Calculated properties

Formula; Case; Functional; Remark; Segregation energy from the fifth atomic layer to the top atomic layer (negative if favourable) [eV]; Segregation energy from the fifth atomic layer to the second atomic layer (negative if favourable) [eV]; Segregation energy from the fifth to the third atomic layer (negative if favorable) [eV]; Segregation energy from the fifth atomic layer to the fourth atomic layer (negative if favourable) [eV]; Segregation energy from the fifth atomic layer to the top atomic layer, with that site's H gone to the gas as ½ H2 (negative if favourable) [eV]
H-covered 4H-SiC(11-20); neutral P atom on Si's site, 1.07 nm² slab cell; HSE06-D3(BJ)//r2SCAN+rVV10; "r2SCAN+rVV10 missed its lab check; its electronic state is in doubt"; -0.20; -0.07; 0.02; -0.01; -1.64